Computed values

Formula, Space group, Case, experimental value, Method, Result
SrLaAlTiO6, F-43m, -, -, r²SCAN, density 5.82 g/cm³; energy above competing phases 12 meV/atom; cohesive energy 6.62 eV/atom
In3CaGeN5, C222_1, -, -, r²SCAN, density 5.92 g/cm³; energy above competing phases 53 meV/atom; cohesive energy 4.04 eV/atom
Cr3Si-type PtNb3, -, -, density = 11.5 g/cm³, r²SCAN, density 11.38 g/cm³; energy above competing phases -15 meV/atom; cohesive energy 6.70 eV/atom; states at Fermi level 1.36 per eV per atom
TlBaF5, R-3, -, -, r²SCAN, density 6.51 g/cm³; energy above competing phases 33 meV/atom; cohesive energy 4.18 eV/atom
AlRuLi2, F-43m, -, -, r²SCAN, density 4.46 g/cm³; energy above competing phases 202 meV/atom; cohesive energy 3.42 eV/atom; states at Fermi level 0.35 per eV per atom
Re5WNb2N12, P321, -, -, GGA-PBEsol, density 10.91 g/cm³; energy above competing phases 5 meV/atom; states at Fermi level 0.33 per eV per atom
Sr3Sb2O6, R-3, -, -, r²SCAN, density 5.20 g/cm³; energy above competing phases 33 meV/atom; cohesive energy 4.90 eV/atom
CuRu27Hf26, Pm-3m, ISPIN = 1, -, r²SCAN, density 13.68 g/cm³; cohesive energy 7.11 eV/atom; states at Fermi level 0.206 per eV per atom
SnNiBaSe2S2, P4/nbm, -, -, r²SCAN, density 4.42 g/cm³; energy above competing phases 57 meV/atom; cohesive energy 3.99 eV/atom
TiZrPb4O12, P2_1/c, -, -, r2SCAN+rVV10, density 8.20 g/cm³; cohesive energy 5.03 eV/atom
ScRhTe, F-43m, -, -, r²SCAN, density 7.40 g/cm³; energy above competing phases -83 meV/atom; cohesive energy 5.11 eV/atom
MgSiTe3, P-1, -, -, r2SCAN+rVV10, density 4.99 g/cm³; energy above competing phases 100 meV/atom; cohesive energy 3.20 eV/atom; states at Fermi level 0.60 per eV per atom
Ta3HfCu3O12, P2/c, -, -, r²SCAN, density 8.41 g/cm³; energy above competing phases 22 meV/atom; cohesive energy 6.49 eV/atom; states at Fermi level 0.28 per eV per atom
Sc7Hg3N6, P-3m1, -, -, r²SCAN, density 7.42 g/cm³; energy above competing phases 17 meV/atom; cohesive energy 5.33 eV/atom; states at Fermi level 0.28 per eV per atom
trivanadium pentoxide, Cmcm, -, "V3O5 (Magnéli phase, P2/c): density = 4.76 g/cm³", r2SCAN+rVV10, density 4.42 g/cm³; energy above competing phases 34 meV/atom; cohesive energy 6.32 eV/atom; states at Fermi level 0.26 per eV per atom
TiO2, Pbca, -, "TiO2 (rutile, P42/mnm): density = 4.26 g/cm³ (specific gravity); TiO2 (tetragonal): cohesive energy = 1905 kJ/mol (atomization energy at 0 K)", r²SCAN, density 4.71 g/cm³; energy above competing phases 71 meV/atom; cohesive energy 6.71 eV/atom